Simulation summary

With PBEsol (partly with r2SCAN force constants) + T-matrix and Boltzmann transport, we obtain for a substitutional Y impurity at the C site in 3C-CSi (charge +3, Y relaxed off the site, no free-carrier scattering, 1e20 defects/cm³) (remark: the same calculation in r2SCAN missed its lab check on dopants that give free carriers; the defect's scattering is probably a little low; may not be converged in the phonon mesh; from a small supercell, whose images affect the defect strongly) a κ<sub>lat</sub> at 300 K with the defect modeled as a pure force-constant perturbation of 172 W/mK.